Relaxed structures from a DFT study of HCOOH adsorbed on hydroxylated bixbyite In2O3(111), with 3.4 bridging OH per nm²

They can include metastable forms and reference structures, such as a clean host or a free molecule. Learned potentials proposed many of the starting structures, and made any amorphous part.

A slab (CH14In48O80), relaxed in r2SCAN+rVV10 with the first 49 atoms held:
143
Lattice="14.3236 0 0 -7.1618 12.4046 0 0 0 28" pbc="T T F"
H 4.276 0.312 5.001
H 11.913 3.546 5
H 5.291 8.563 5
H 0.086 6.326 5.257
H -1.729 9.163 5.256
H 1.632 9.319 5.257
O 4.125 0.157 5.938
O 12.12 3.493 5.937
O 5.232 8.755 5.94
O -0.043 6.332 6.211
O 1.694 9.202 6.211
O -1.659 9.272 6.21
O 3.449 5.996 6.622
O -3.696 6.417 6.621
O 0.241 12.394 6.621
O 8.838 3.029 6.812
O 5.363 3.233 6.812
O 7.277 6.14 6.812
O 10.528 0.131 6.859
O 2.008 3.218 6.858
O 8.942 9.053 6.859
In -1.904 5.331 7.169
In 3.492 8.091 7.17
In -1.595 11.385 7.169
In 3.666 1.933 7.328
In 7.031 1.986 7.265
In 10.812 2.209 7.328
In 9.084 5.096 7.264
In 5.364 5.319 7.264
In 7 8.26 7.328
In -0.003 8.269 7.389
In 1.7 5.216 7.525
In -3.497 8.32 7.525
In 1.79 11.269 7.525
In 0.347 2.245 7.673
In -5.394 10.978 7.673
In 5.04 11.583 7.672
O 1.87 0.644 7.817
O 12.826 1.298 7.816
O 6.782 10.46 7.818
O -0.257 4.351 8.133
O 3.517 10.007 8.134
O -3.268 10.448 8.133
O 5.279 0.783 8.196
O 11.002 4.181 8.196
O 5.197 7.437 8.195
O -1.653 7.294 8.305
O 1.667 7.327 8.305
O -0.021 10.185 8.306
O 7.326 2.249 9.325
O 5.464 4.936 9.321
O 8.729 5.199 9.336
O 10.549 1.836 9.54
O 3.474 2.354 9.521
O 7.453 8.213 9.525
O 1.938 4.888 9.686
O -3.904 8.275 9.69
O 1.963 11.645 9.707
O 0.297 2.027 9.842
O -5.559 11.139 9.845
O 5.25 11.646 9.852
In 12.549 1.348 10.144
In 2.054 0.872 10.161
In 5.388 1.317 10.182
In 10.504 4.043 10.207
In 5.574 7.073 10.204
In 6.885 10.186 10.166
In 0.003 4.15 10.309
In -3.577 10.332 10.311
In 3.561 10.315 10.339
In 7.166 4.128 10.364
In 8.762 1.19 10.489
In 3.818 4.235 10.452
In 1.79 6.937 10.467
In 8.908 6.983 10.464
In -2.056 7.391 10.457
In 0.276 10.475 10.46
O -0.3 6.25 10.773
O 1.884 9.028 10.822
O -1.605 9.532 10.773
O -1.928 3.384 10.938
O 5.199 9.044 10.943
O -3.268 12.391 10.945
O 6.852 0.078 11.059
O 10.845 5.92 11.136
O 3.78 6.407 11.099
O 5.606 3.044 11.382
O 8.893 3.279 11.382
O 7.005 6.026 11.376
O 12.69 0.949 12.287
O 1.645 0.986 12.303
O 7.198 10.477 12.306
O 0.272 3.95 12.484
O 3.329 4.071 12.455
O 9.036 7.471 12.467
O -3.88 10.191 12.48
O 3.59 10.655 12.534
O 9.075 0.771 12.565
O 1.513 6.956 12.75
O -1.85 7.627 12.799
O 0.352 10.319 12.758
In -0.325 6.048 12.965
In -1.761 9.687 12.958
In -1.671 3.079 13.095
In 2.059 9.073 13.075
In 5.373 9.398 13.113
In -3.712 12.342 13.102
In 7.152 0.07 13.181
In -7.14 12.392 13.216
In 3.514 6.054 13.306
In -3.657 6.345 13.329
In 10.936 0.198 13.363
In 5.208 3.18 13.448
In 1.892 2.941 13.464
In 8.953 2.953 13.456
In 7.288 6.286 13.452
In 8.763 9.286 13.46
O 3.843 8.097 13.702
O -1.986 5.068 13.782
O -1.841 11.619 13.784
O 7.029 2.117 13.891
O 8.964 5.037 13.89
O 5.483 5.227 13.892
O 3.667 1.837 14.037
O 10.901 2.277 13.983
O 6.939 8.297 14.046
O 0.029 1.941 14.397
O -5.474 11.409 14.401
O 5.517 11.454 14.376
O 2.181 4.784 14.683
O -4.088 8.124 14.69
O 1.331 8.851 15.145
O 2.511 12.112 15.158
H 5.507 11.321 15.33
H -0.105 1.951 15.351
H -5.395 11.532 15.353
H 2.318 4.779 15.634
H -4.179 8 15.639
H 2.668 11.188 15.628
H 9.704 0.39 15.837
C 2.028 9.062 16.176
O 2.87 9.968 16.349
H 1.856 8.37 17.02

A slab (CH14In48O80), relaxed in r2SCAN+rVV10 with the first 49 atoms held:
143
Lattice="14.3236 0 0 -7.1618 12.4046 0 0 0 28" pbc="T T F"
H 4.276 0.312 5.001
H 11.913 3.546 5
H 5.291 8.563 5
H 0.086 6.326 5.257
H -1.729 9.163 5.256
H 1.632 9.319 5.257
O 4.125 0.157 5.938
O 12.12 3.493 5.937
O 5.232 8.755 5.94
O -0.043 6.332 6.211
O 1.694 9.202 6.211
O -1.659 9.272 6.21
O 3.449 5.996 6.622
O -3.696 6.417 6.621
O 0.241 12.394 6.621
O 8.838 3.029 6.812
O 5.363 3.233 6.812
O 7.277 6.14 6.812
O 10.528 0.131 6.859
O 2.008 3.218 6.858
O 8.942 9.053 6.859
In -1.904 5.331 7.169
In 3.492 8.091 7.17
In -1.595 11.385 7.169
In 3.666 1.933 7.328
In 7.031 1.986 7.265
In 10.812 2.209 7.328
In 9.084 5.096 7.264
In 5.364 5.319 7.264
In 7 8.26 7.328
In -0.003 8.269 7.389
In 1.7 5.216 7.525
In -3.497 8.32 7.525
In 1.79 11.269 7.525
In 0.347 2.245 7.673
In -5.394 10.978 7.673
In 5.04 11.583 7.672
O 1.87 0.644 7.817
O 12.826 1.298 7.816
O 6.782 10.46 7.818
O -0.257 4.351 8.133
O 3.517 10.007 8.134
O -3.268 10.448 8.133
O 5.279 0.783 8.196
O 11.002 4.181 8.196
O 5.197 7.437 8.195
O -1.653 7.294 8.305
O 1.667 7.327 8.305
O -0.021 10.185 8.306
O 7.312 2.249 9.32
O 5.463 4.955 9.331
O 8.733 5.248 9.341
O 10.558 1.839 9.515
O 3.487 2.347 9.518
O 7.448 8.209 9.552
O 1.947 4.885 9.684
O -3.916 8.279 9.714
O 1.956 11.653 9.676
O 0.287 2.023 9.837
O 5.269 11.641 9.849
O -5.559 11.138 9.857
In 2.062 0.881 10.16
In 5.421 1.288 10.203
In 12.537 1.345 10.165
In 10.501 4.065 10.207
In 5.58 7.068 10.213
In 6.893 10.18 10.18
In 0.001 4.135 10.306
In -3.573 10.336 10.308
In 3.562 10.341 10.291
In 8.765 1.203 10.45
In 7.175 4.139 10.355
In 0.268 10.498 10.441
In 3.826 4.221 10.457
In 1.787 6.922 10.452
In -2.06 7.393 10.461
In 8.893 7.009 10.557
O -0.305 6.242 10.762
O 1.882 9.028 10.758
O -1.597 9.53 10.758
O 5.18 9.046 10.938
O -3.256 12.381 10.945
O -1.943 3.39 10.951
O 6.882 0.053 11.127
O 3.778 6.434 11.128
O 10.812 5.954 11.171
O 8.892 3.305 11.349
O 5.607 3.046 11.367
O 7.014 6.021 11.409
O 12.674 0.917 12.298
O 1.659 1.006 12.273
O 3.321 4.081 12.447
O 7.195 10.415 12.357
O 9.15 0.836 12.452
O 0.276 3.935 12.466
O -3.83 10.19 12.496
O 3.561 10.693 12.456
O 8.952 7.512 12.615
O 1.491 6.967 12.766
O -1.835 7.624 12.813
O 0.37 10.221 12.787
In -0.33 6.012 12.946
In 2.071 9.079 12.938
In -1.732 9.693 12.929
In -1.666 3.032 13.111
In 5.265 9.491 13.057
In -3.636 12.38 13.112
In -7.127 12.394 13.194
In 7.34 0.006 13.324
In 3.511 6.059 13.32
In 1.899 2.937 13.448
In 8.998 2.883 13.423
In 5.239 3.143 13.442
In 10.686 6.298 13.353
In 10.851 0.173 13.471
In 7.323 6.096 13.51
In 8.85 9.389 13.525
O 9.048 4.939 13.832
O -1.963 5.03 13.784
O 3.725 8.171 13.771
O -1.765 11.612 13.777
O 7.065 2.104 13.874
O 5.451 5.179 13.908
O 3.685 1.859 14.043
O 10.93 2.234 14.046
O 6.499 8.057 14.009
O -5.365 11.605 14.329
O 0.036 1.94 14.383
O 5.469 11.436 14.368
O 2.159 4.803 14.675
O 1.935 11.899 14.691
O -4.064 7.838 14.843
H -0.092 1.937 15.338
C 7.013 8.282 15.311
O 7.764 9.387 15.344
H 5.628 11.236 15.298
H -5.396 11.536 15.29
H 8.736 7.326 15.521
H 2.346 4.763 15.617
O 7.773 7.072 15.579
H -3.439 8.003 15.556
H 1.873 12.066 15.635
H 6.193 8.296 16.043

A slab (CH14In48O80), relaxed in r2SCAN+rVV10 with the first 49 atoms held:
143
Lattice="14.3236 0 0 -7.1618 12.4046 0 0 0 28" pbc="T T F"
H 4.276 0.312 5.001
H 11.913 3.546 5
H 5.291 8.563 5
H 0.086 6.326 5.257
H -1.729 9.163 5.256
H 1.632 9.319 5.257
O 4.125 0.157 5.938
O 12.12 3.493 5.937
O 5.232 8.755 5.94
O -0.043 6.332 6.211
O 1.694 9.202 6.211
O -1.659 9.272 6.21
O 3.449 5.996 6.622
O -3.696 6.417 6.621
O 0.241 12.394 6.621
O 8.838 3.029 6.812
O 5.363 3.233 6.812
O 7.277 6.14 6.812
O 10.528 0.131 6.859
O 2.008 3.218 6.858
O 8.942 9.053 6.859
In -1.904 5.331 7.169
In 3.492 8.091 7.17
In -1.595 11.385 7.169
In 3.666 1.933 7.328
In 7.031 1.986 7.265
In 10.812 2.209 7.328
In 9.084 5.096 7.264
In 5.364 5.319 7.264
In 7 8.26 7.328
In -0.003 8.269 7.389
In 1.7 5.216 7.525
In -3.497 8.32 7.525
In 1.79 11.269 7.525
In 0.347 2.245 7.673
In -5.394 10.978 7.673
In 5.04 11.583 7.672
O 1.87 0.644 7.817
O 12.826 1.298 7.816
O 6.782 10.46 7.818
O -0.257 4.351 8.133
O 3.517 10.007 8.134
O -3.268 10.448 8.133
O 5.279 0.783 8.196
O 11.002 4.181 8.196
O 5.197 7.437 8.195
O -1.653 7.294 8.305
O 1.667 7.327 8.305
O -0.021 10.185 8.306
O 7.314 2.244 9.329
O 5.443 4.95 9.33
O 8.718 5.21 9.328
O 10.551 1.842 9.526
O 3.478 2.34 9.522
O 7.445 8.216 9.525
O 1.945 4.887 9.69
O -3.908 8.278 9.688
O 1.955 11.643 9.69
O 0.293 2.024 9.847
O -5.558 11.14 9.843
O 5.259 11.644 9.847
In 2.055 0.871 10.172
In 5.414 1.28 10.207
In 12.536 1.346 10.17
In 10.502 4.048 10.206
In 5.563 7.073 10.208
In 6.888 10.186 10.164
In 0.002 4.14 10.316
In -3.583 10.332 10.313
In 3.569 10.334 10.308
In 7.16 4.132 10.365
In 8.761 1.197 10.469
In 3.818 4.21 10.457
In 1.786 6.928 10.45
In 8.903 6.987 10.461
In -2.058 7.392 10.457
In 0.259 10.491 10.455
O -0.285 6.256 10.781
O 1.884 9.022 10.775
O -1.609 9.529 10.773
O -1.931 3.391 10.944
O 5.19 9.038 10.958
O -3.267 12.384 10.95
O 6.875 0.049 11.134
O 10.842 5.931 11.131
O 3.761 6.436 11.15
O 5.597 3.041 11.373
O 8.887 3.324 11.376
O 6.994 6.03 11.37
O 12.649 0.946 12.304
O 1.648 0.977 12.316
O 7.202 10.491 12.295
O 9.134 0.836 12.47
O 0.268 3.953 12.493
O 3.313 4.054 12.45
O 9.022 7.485 12.463
O -3.884 10.198 12.489
O 3.58 10.641 12.482
O 1.501 6.996 12.826
O -1.861 7.621 12.807
O 0.351 10.204 12.8
In 2.092 9.101 12.95
In -0.344 6.035 12.96
In -1.78 9.687 12.956
In -1.696 3.053 13.109
In 5.377 9.469 13.103
In -3.679 12.34 13.116
In 14.317 0.001 13.222
In 7.327 0.002 13.332
In 3.484 6.021 13.315
In 10.649 6.344 13.328
In 5.233 3.157 13.448
In 7.277 6.287 13.442
In 10.84 0.167 13.476
In 1.887 2.921 13.469
In 8.963 2.949 13.451
In 8.745 9.296 13.463
O -2.006 5.056 13.773
O 3.788 8.154 13.842
O -1.789 11.612 13.777
O 7.051 2.118 13.886
O 8.95 5.048 13.886
O 5.455 5.236 13.875
O 3.675 1.836 14.044
O 10.889 2.268 14.035
O 6.891 8.298 14.013
O 5.453 11.472 14.342
O 0.026 1.945 14.402
O -5.502 11.4 14.402
O 2.183 4.785 14.691
O -4.118 8.126 14.694
O 1.928 11.868 14.684
H 3.932 8.109 15.244
H 5.408 11.108 15.247
H -0.121 1.934 15.354
H -5.464 11.498 15.359
H 2.373 4.78 15.634
H -4.226 7.996 15.641
H 1.887 11.963 15.639
O 4.009 7.919 16.299
O 5.097 9.884 16.486
C 4.653 8.841 16.941
H 4.772 8.596 18.008

A slab (CH14In48O80), relaxed in r2SCAN+rVV10 with the first 49 atoms held:
143
Lattice="14.3236 0 0 -7.1618 12.4046 0 0 0 28" pbc="T T F"
H 4.276 0.312 5.001
H 11.913 3.546 5
H 5.291 8.563 5
H 0.086 6.326 5.257
H -1.729 9.163 5.256
H 1.632 9.319 5.257
O 4.125 0.157 5.938
O 12.12 3.493 5.937
O 5.232 8.755 5.94
O -0.043 6.332 6.211
O 1.694 9.202 6.211
O -1.659 9.272 6.21
O 3.449 5.996 6.622
O -3.696 6.417 6.621
O 0.241 12.394 6.621
O 8.838 3.029 6.812
O 5.363 3.233 6.812
O 7.277 6.14 6.812
O 10.528 0.131 6.859
O 2.008 3.218 6.858
O 8.942 9.053 6.859
In -1.904 5.331 7.169
In 3.492 8.091 7.17
In -1.595 11.385 7.169
In 3.666 1.933 7.328
In 7.031 1.986 7.265
In 10.812 2.209 7.328
In 9.084 5.096 7.264
In 5.364 5.319 7.264
In 7 8.26 7.328
In -0.003 8.269 7.389
In 1.7 5.216 7.525
In -3.497 8.32 7.525
In 1.79 11.269 7.525
In 0.347 2.245 7.673
In -5.394 10.978 7.673
In 5.04 11.583 7.672
O 1.87 0.644 7.817
O 12.826 1.298 7.816
O 6.782 10.46 7.818
O -0.257 4.351 8.133
O 3.517 10.007 8.134
O -3.268 10.448 8.133
O 5.279 0.783 8.196
O 11.002 4.181 8.196
O 5.197 7.437 8.195
O -1.653 7.294 8.305
O 1.667 7.327 8.305
O -0.021 10.185 8.306
O 7.318 2.26 9.319
O 5.455 4.952 9.325
O 8.721 5.219 9.327
O 10.552 1.843 9.521
O 3.474 2.337 9.511
O 7.445 8.218 9.526
O 1.943 4.888 9.688
O -3.91 8.278 9.686
O 1.963 11.637 9.698
O -5.559 11.139 9.843
O 0.288 2.019 9.851
O 5.247 11.637 9.856
In 6.886 10.189 10.148
In 2.054 0.87 10.166
In 5.413 1.286 10.201
In 12.53 1.34 10.174
In 10.505 4.053 10.206
In 5.568 7.068 10.204
In 0.003 4.14 10.318
In -3.581 10.332 10.31
In 3.557 10.321 10.334
In 7.167 4.137 10.366
In 3.822 4.205 10.432
In 8.758 1.203 10.454
In 1.794 6.933 10.457
In 8.907 6.99 10.464
In -2.053 7.397 10.457
In 0.26 10.497 10.464
O -0.279 6.256 10.786
O 1.898 9.014 10.817
O -1.617 9.528 10.76
O -1.931 3.383 10.948
O -3.27 12.386 10.945
O 5.194 9.036 10.956
O 6.878 0.078 11.114
O 10.851 5.934 11.134
O 3.772 6.413 11.142
O 5.595 3.049 11.359
O 8.892 3.341 11.375
O 6.997 6.038 11.374
O 12.633 0.924 12.317
O 1.646 0.973 12.311
O 7.207 10.502 12.29
O 9.148 0.86 12.447
O 3.3 4.001 12.418
O 0.264 3.946 12.499
O 9.026 7.485 12.466
O -3.88 10.198 12.487
O 3.594 10.591 12.564
O 0.332 10.262 12.713
O 1.532 6.967 12.825
O -1.845 7.63 12.808
In -0.336 6.039 12.964
In 2.028 9.089 13.043
In -1.762 9.7 12.952
In -1.702 3.056 13.109
In 5.427 9.473 13.072
In -3.673 12.338 13.109
In -0.004 0.008 13.212
In 7.327 0.021 13.321
In 3.479 5.935 13.281
In 10.658 6.347 13.329
In 5.236 3.131 13.437
In 7.277 6.283 13.445
In 10.808 0.167 13.49
In 1.879 2.898 13.467
In 8.969 2.954 13.45
In 8.77 9.294 13.47
O -2.001 5.061 13.775
O 3.91 8.044 13.773
O -1.793 11.624 13.774
O 7.054 2.13 13.859
O 8.955 5.054 13.889
O 5.455 5.21 13.86
O 3.671 1.827 14.049
O 10.895 2.27 14.037
O 6.912 8.312 14.025
O 0.022 1.934 14.408
O -5.509 11.401 14.403
O 5.473 11.449 14.406
O 2.192 4.75 14.688
O -4.105 8.123 14.698
O 1.876 12.072 14.724
H 3.77 8.074 14.776
O 1.509 9.199 15.183
H 1.804 11.254 15.229
H -0.118 1.943 15.361
H 5.549 11.317 15.358
H -5.425 11.515 15.356
H 2.421 4.74 15.622
H -4.199 7.994 15.645
O 3.156 8.054 16.217
C 2.064 8.636 16.187
H 1.481 8.702 17.124

A slab (CH14In48O80), relaxed in r2SCAN+rVV10 with the first 49 atoms held:
143
Lattice="14.3236 0 0 -7.1618 12.4046 0 0 0 28" pbc="T T F"
H 4.276 0.312 5.001
H 11.913 3.546 5
H 5.291 8.563 5
H 0.086 6.326 5.257
H -1.729 9.163 5.256
H 1.632 9.319 5.257
O 4.125 0.157 5.938
O 12.12 3.493 5.937
O 5.232 8.755 5.94
O -0.043 6.332 6.211
O 1.694 9.202 6.211
O -1.659 9.272 6.21
O 3.449 5.996 6.622
O -3.696 6.417 6.621
O 0.241 12.394 6.621
O 8.838 3.029 6.812
O 5.363 3.233 6.812
O 7.277 6.14 6.812
O 10.528 0.131 6.859
O 2.008 3.218 6.858
O 8.942 9.053 6.859
In -1.904 5.331 7.169
In 3.492 8.091 7.17
In -1.595 11.385 7.169
In 3.666 1.933 7.328
In 7.031 1.986 7.265
In 10.812 2.209 7.328
In 9.084 5.096 7.264
In 5.364 5.319 7.264
In 7 8.26 7.328
In -0.003 8.269 7.389
In 1.7 5.216 7.525
In -3.497 8.32 7.525
In 1.79 11.269 7.525
In 0.347 2.245 7.673
In -5.394 10.978 7.673
In 5.04 11.583 7.672
O 1.87 0.644 7.817
O 12.826 1.298 7.816
O 6.782 10.46 7.818
O -0.257 4.351 8.133
O 3.517 10.007 8.134
O -3.268 10.448 8.133
O 5.279 0.783 8.196
O 11.002 4.181 8.196
O 5.197 7.437 8.195
O -1.653 7.294 8.305
O 1.667 7.327 8.305
O -0.021 10.185 8.306
O 7.334 2.231 9.331
O 5.46 4.94 9.321
O 8.726 5.185 9.336
O 3.481 2.354 9.519
O 7.449 8.209 9.525
O 10.545 1.831 9.556
O 1.945 4.893 9.686
O -3.917 8.262 9.68
O 1.96 11.647 9.714
O 0.302 2.03 9.84
O -5.564 11.144 9.839
O 5.251 11.649 9.854
In 12.554 1.355 10.136
In 2.065 0.875 10.154
In 5.409 1.301 10.194
In 10.499 4.031 10.207
In 5.571 7.069 10.205
In 6.885 10.184 10.163
In 0.012 4.156 10.305
In -3.591 10.326 10.299
In 3.563 10.316 10.332
In 7.162 4.116 10.358
In -2.063 7.384 10.449
In 8.761 1.175 10.539
In 3.821 4.23 10.457
In 1.797 6.944 10.466
In 8.902 6.973 10.46
In 0.266 10.478 10.465
O -1.626 9.527 10.738
O -0.287 6.26 10.773
O 1.903 9.026 10.808
O -1.92 3.394 10.931
O 5.198 9.042 10.945
O -3.26 12.384 10.937
O 6.877 0.091 11.122
O 10.841 5.909 11.132
O 3.776 6.414 11.115
O 5.597 3.048 11.375
O 8.888 3.261 11.387
O 7.003 6.016 11.372
O 1.66 0.995 12.294
O 12.715 0.97 12.281
O 7.203 10.473 12.293
O 0.287 3.965 12.481
O 3.331 4.084 12.462
O 9.03 7.464 12.462
O -3.902 10.186 12.455
O 3.595 10.665 12.534
O 9.109 0.754 12.648
O 0.309 10.255 12.689
O 1.501 6.991 12.8
O -1.87 7.621 12.778
In -1.795 9.68 12.92
In -0.328 6.062 12.958
In -1.647 3.106 13.084
In 2.058 9.101 13.061
In 5.377 9.392 13.112
In -3.701 12.344 13.095
In -7.112 12.392 13.2
In 7.18 0.015 13.29
In 11 0.2 13.342
In 3.512 6.067 13.321
In -3.66 6.341 13.324
In 5.216 3.183 13.447
In 7.287 6.283 13.448
In 1.903 2.947 13.468
In 8.938 2.959 13.459
In 8.76 9.282 13.451
O 3.823 8.121 13.724
O -1.975 5.083 13.79
O -1.864 11.584 13.788
O 7.027 2.124 13.884
O 8.963 5.041 13.894
O 5.481 5.237 13.894
O 3.674 1.84 14.033
O 10.919 2.341 13.971
O 6.937 8.292 14.043
O 5.566 11.428 14.336
O 0.043 1.945 14.393
O -5.459 11.41 14.39
O 2.187 4.788 14.691
O -4.087 8.128 14.682
O 1.405 9.44 15.184
O 0.968 11.659 15.227
H -0.076 1.957 15.348
H 5.476 11.424 15.294
H -5.386 11.537 15.342
H 10.599 1.31 15.479
O 10.531 0.337 15.613
H 2.324 4.788 15.642
H -4.193 8.001 15.629
H 9.578 0.115 15.683
C 1.014 10.493 15.725
H 0.69 10.406 16.778
